Relaxed structures from a DFT study of Hf on Y's site next to interstitial H in Y2O3 (Ia-3)

They can include metastable forms, forms that only their symmetry keeps from distorting, and reference structures, such as a clean host or a free molecule. Many lattices were held, and may come from another functional. Learned potentials proposed many of the starting structures, and made any amorphous part.

A supercell with the defect (1 H, 1 Hf, 48 O and 31 Y atoms, charge -1, net moment 1 μB), relaxed in r2SCAN:
81
Lattice="0 10.6089 0 0 0 -10.6089 -10.6089 0 0" pbc="T T T"
Y -0.035 0.01 -10.593
Y -10.589 5.302 -10.596
Y -2.654 7.616 -10.583
Y -7.948 8.296 -10.602
O -6.699 1.284 -9.694
O -1.493 9.239 -9.559
O -3.763 3.856 -9.474
O -9.083 6.69 -9.545
O -3.978 0.854 -9.316
O -4.259 6.74 -9.259
O -6.241 9.175 -9.302
O -1.093 1.518 -9.237
O -9.534 3.801 -9.223
O -6.641 4.2 -9.126
O -1.368 6.363 -9.101
O -9.209 9.565 -9.119
Y -5.202 2.568 -8.257
Y -0.005 7.967 -8.287
Y -7.601 0.008 -7.966
Y -8.268 5.28 -7.961
Y -2.36 0.074 -7.902
Y -3.004 5.303 -7.947
Y -0.002 2.644 -7.613
Y -5.28 7.948 -7.639
O -9.217 1.026 -6.81
O -1.391 4.246 -6.803
O -6.694 6.386 -6.825
O -3.913 9.499 -6.8
O -6.422 1.51 -6.725
O -4.34 3.911 -6.711
O -9.578 6.79 -6.678
O -1.045 9.121 -6.667
O -3.812 6.702 -6.361
O -6.788 9.249 -6.401
O -1.386 1.374 -6.303
O -9.119 3.925 -6.342
Y -5.225 0.092 -5.37
Y -2.728 2.948 -5.398
Y -7.945 2.316 -5.292
Y -5.321 5.334 -5.321
Y -0.036 5.281 -5.285
Y -7.965 7.633 -5.323
Y -2.647 8.279 -5.288
Y -10.59 10.6 -5.29
O -6.798 3.948 -4.251
O -1.515 6.654 -4.235
O -9.089 9.229 -4.232
O -3.768 1.395 -4.146
O -9.535 1.484 -3.912
O -1.065 3.771 -3.917
O -3.928 4.301 -3.95
O -6.379 6.841 -3.928
O -4.256 9.128 -3.913
O -6.653 1.061 -3.83
O -9.247 6.346 -3.819
O -1.374 9.543 -3.78
Y -0.012 7.926 -2.977
Y -5.241 2.729 -2.941
Y -8.272 0.027 -2.653
Y -7.631 5.315 -2.654
Y -2.38 5.191 -2.598
Y -3.029 10.57 -2.638
Y -10.607 2.652 -2.304
Y -5.327 7.965 -2.302
O -1.425 1.038 -1.504
H -3.857 3.799 -1.461
O -9.224 4.263 -1.49
O -3.918 6.451 -1.527
O -4.466 1.289 -1.353
O -6.445 3.806 -1.397
O -1.053 6.781 -1.355
O -9.538 9.103 -1.367
O -6.641 9.654 -1.409
O -9.133 1.367 -1.028
O -1.375 3.896 -0.987
O -6.782 6.687 -1.049
O -3.919 9.26 -0.915
Y -2.735 2.34 -0.111
Y -5.196 5.17 -0.093
Y -7.942 2.984 0.001
Hf -5.313 10.581 -0.013

A supercell with the defect (1 H, 1 Hf, 48 O and 31 Y atoms, charge -1, net moment 1 μB), relaxed in HSE06:
81
Lattice="0 10.6089 0 0 0 -10.6089 -10.6089 0 0" pbc="T T T"
Y -0.037 0.009 -10.592
Y -10.591 5.302 -10.6
Y -2.654 7.611 -10.582
Y -7.952 8.3 -10.601
O -6.695 1.289 -9.687
O -1.49 9.235 -9.562
O -3.766 3.854 -9.475
O -9.089 6.69 -9.547
O -3.979 0.851 -9.317
O -4.256 6.738 -9.255
O -6.247 9.18 -9.295
O -1.088 1.514 -9.236
O -9.535 3.805 -9.225
O -6.646 4.201 -9.13
O -1.37 6.363 -9.106
O -9.21 9.565 -9.119
Y -5.2 2.571 -8.255
Y -0.006 7.967 -8.29
Y -7.598 0.007 -7.961
Y -8.273 5.283 -7.962
Y -2.358 0.075 -7.902
Y -3.006 5.303 -7.946
Y 0 2.645 -7.61
Y -5.279 7.948 -7.632
O -9.213 1.03 -6.807
O -1.39 4.246 -6.802
O -6.694 6.384 -6.821
O -3.914 9.5 -6.798
O -6.418 1.509 -6.721
O -4.331 3.917 -6.711
O -9.574 6.79 -6.679
O -1.047 9.124 -6.668
O -3.816 6.703 -6.361
O -6.785 9.248 -6.4
O -1.379 1.374 -6.308
O -9.119 3.926 -6.345
Y -5.224 0.092 -5.369
Y -2.726 2.947 -5.401
Y -7.944 2.312 -5.291
Y -5.318 5.331 -5.32
Y -0.034 5.282 -5.285
Y -7.964 7.628 -5.322
Y -2.648 8.283 -5.289
Y -10.59 10.6 -5.293
O -6.794 3.947 -4.249
O -1.509 6.658 -4.241
O -9.093 9.227 -4.235
O -3.772 1.393 -4.147
O -3.928 4.292 -3.952
O -9.536 1.479 -3.912
O -1.061 3.776 -3.918
O -6.377 6.838 -3.927
O -4.254 9.128 -3.911
O -6.658 1.059 -3.832
O -9.245 6.348 -3.82
O -1.377 9.544 -3.783
Y -0.014 7.925 -2.982
Y -5.242 2.728 -2.942
Y -8.278 0.025 -2.653
Y -7.628 5.315 -2.654
Y -2.38 5.189 -2.601
Y -3.034 10.572 -2.64
Y -10.607 2.653 -2.303
Y -5.327 7.961 -2.296
O -1.429 1.04 -1.502
H -3.857 3.798 -1.461
O -9.223 4.262 -1.49
O -3.919 6.449 -1.524
O -6.443 3.809 -1.396
O -1.055 6.78 -1.357
O -9.54 9.103 -1.367
O -6.647 9.648 -1.402
O -4.467 1.289 -1.35
O -6.782 6.689 -1.052
O -9.136 1.368 -1.032
O -1.373 3.897 -0.996
O -3.925 9.259 -0.917
Y -2.731 2.34 -0.109
Y -5.196 5.169 -0.092
Y -7.942 2.989 -0.001
Hf -5.313 10.584 -0.01

A supercell with the defect (1 H, 1 Hf, 48 O and 31 Y atoms, charge -1, net moment 1 μB), relaxed in PBEsol:
81
Lattice="0 10.6089 0 0 0 -10.6089 -10.6089 0 0" pbc="T T T"
Y -0.035 0.009 -10.595
Y -10.591 5.302 -10.599
Y -2.652 7.61 -10.583
Y -7.951 8.302 -10.605
O -6.701 1.288 -9.685
O -1.487 9.236 -9.561
O -3.775 3.856 -9.475
O -9.093 6.693 -9.547
O -3.977 0.862 -9.308
O -4.253 6.739 -9.254
O -6.248 9.176 -9.299
O -1.09 1.509 -9.234
O -9.535 3.81 -9.223
O -6.647 4.197 -9.131
O -1.37 6.364 -9.109
O -9.209 9.563 -9.125
Y -5.212 2.572 -8.265
Y -0.004 7.966 -8.295
Y -7.597 0.004 -7.963
Y -8.277 5.283 -7.961
Y -2.349 0.068 -7.905
Y -3.009 5.301 -7.947
Y -0.003 2.645 -7.607
Y -5.279 7.946 -7.631
O -9.216 1.029 -6.803
O -1.392 4.245 -6.795
O -6.694 6.383 -6.817
O -3.913 9.499 -6.795
O -6.418 1.501 -6.723
O -4.329 3.903 -6.71
O -9.573 6.785 -6.681
O -1.048 9.128 -6.672
O -3.819 6.699 -6.362
O -6.782 9.244 -6.406
O -1.39 1.376 -6.31
O -9.122 3.924 -6.346
Y -5.23 0.085 -5.362
Y -2.723 2.955 -5.392
Y -7.944 2.309 -5.291
Y -5.318 5.329 -5.321
Y -0.033 5.283 -5.284
Y -7.964 7.626 -5.321
Y -2.647 8.285 -5.29
Y -10.592 10.601 -5.294
O -6.788 3.945 -4.247
O -1.505 6.659 -4.239
O -9.099 9.227 -4.235
O -3.777 1.394 -4.147
O -9.536 1.477 -3.913
O -1.062 3.781 -3.913
O -3.924 4.294 -3.948
O -6.377 6.832 -3.927
O -4.251 9.129 -3.91
O -6.659 1.064 -3.832
O -9.242 6.35 -3.824
O -1.377 9.543 -3.791
Y -0.013 7.927 -2.986
Y -5.24 2.731 -2.944
Y -8.28 0.026 -2.656
Y -7.624 5.316 -2.655
Y -2.374 5.191 -2.595
Y -3.033 10.573 -2.639
Y -10.606 2.653 -2.299
Y -5.325 7.963 -2.296
O -1.426 1.041 -1.499
H -3.861 3.808 -1.455
O -9.224 4.261 -1.485
O -3.917 6.453 -1.518
O -4.456 1.296 -1.351
O -6.445 3.813 -1.396
O -1.056 6.774 -1.36
O -9.535 9.108 -1.37
O -6.643 9.65 -1.409
O -6.777 6.69 -1.054
O -9.137 1.369 -1.034
O -1.377 3.894 -0.993
O -3.92 9.26 -0.919
Y -2.735 2.336 -0.107
Y -5.195 5.171 -0.094
Y -7.945 2.992 -0.001
Hf -5.314 10.583 -0.01

A supercell with the defect (1 H, 1 Hf, 48 O and 31 Y atoms, charge -1, net moment 1 μB), relaxed in RPBE:
81
Lattice="0 10.6089 0 0 0 -10.6089 -10.6089 0 0" pbc="T T T"
Y -0.036 0.009 -10.592
Y -7.944 2.984 -10.606
Y -10.59 5.304 -10.596
Y -2.652 7.616 -10.583
Y -7.952 8.291 -10.604
O -6.716 1.282 -9.689
O -1.502 9.243 -9.562
O -3.755 3.857 -9.475
O -9.079 6.685 -9.549
O -3.979 0.851 -9.301
O -4.265 6.747 -9.263
O -6.247 9.158 -9.303
O -1.088 1.527 -9.24
O -9.539 3.795 -9.225
O -6.638 4.203 -9.12
O -1.367 6.359 -9.095
O -9.215 9.569 -9.112
Y -5.201 2.566 -8.256
Y -0.006 7.968 -8.286
Y -7.605 0.006 -7.962
Y -8.266 5.279 -7.961
Y -2.358 0.077 -7.899
Y -3.004 5.305 -7.947
Y -0.002 2.645 -7.613
Y -5.28 7.947 -7.639
O -9.221 1.022 -6.815
O -1.387 4.252 -6.811
O -6.691 6.382 -6.832
O -3.914 9.503 -6.81
O -6.418 1.517 -6.72
O -4.344 3.903 -6.707
O -9.582 6.797 -6.675
O -1.04 9.117 -6.663
O -3.807 6.699 -6.357
O -6.791 9.252 -6.395
O -1.394 1.373 -6.297
O -9.11 3.929 -6.338
Y -5.221 0.095 -5.372
Y -2.729 2.948 -5.402
Y -7.944 2.317 -5.289
Y -5.322 5.335 -5.321
Y -0.035 5.282 -5.284
Y -7.966 7.635 -5.325
Y -2.646 8.278 -5.288
Y -10.59 10.6 -5.29
O -6.801 3.952 -4.255
O -3.76 1.394 -4.151
O -1.521 6.651 -4.24
O -9.083 9.232 -4.237
O -9.539 1.49 -3.914
O -1.059 3.764 -3.921
O -3.928 4.307 -3.944
O -6.375 6.848 -3.932
O -4.26 9.121 -3.92
O -6.649 1.058 -3.821
O -9.249 6.342 -3.812
O -1.372 9.547 -3.774
Y -0.012 7.925 -2.977
Y -5.238 2.733 -2.942
Y -8.272 0.027 -2.655
Y -7.632 5.316 -2.653
Y -2.379 5.189 -2.596
Y -3.026 10.568 -2.64
Y -10.606 2.652 -2.305
Y -5.327 7.963 -2.306
O -1.421 1.033 -1.511
H -3.86 3.805 -1.458
O -9.229 4.269 -1.497
O -3.917 6.451 -1.536
O -4.467 1.302 -1.352
O -6.445 3.797 -1.396
O -1.047 6.788 -1.352
O -9.545 9.095 -1.364
O -6.643 9.648 -1.425
O -9.125 1.364 -1.025
O -1.382 3.898 -0.982
O -6.785 6.681 -1.043
O -3.904 9.261 -0.918
Y -2.735 2.341 -0.113
Y -5.192 5.166 -0.097
Hf -5.316 10.579 -0.012
